| crystal | space group | case | theory | specific surface energy [J/m2] |
|---|---|---|---|---|
| Ru2NiAl3 | Cmmm | (100) surface, 8.2 Å film | DFT (PBEsol) | 2.52 |